First-principles data

ScTa2Fe (P4/mmm) was studied in LDA, where its magnetization M equals 0.1 μB/atom. InAlO3 (R-3c) was studied in r2SCAN, where its computed E$_{gap}$ equals 2.8 eV.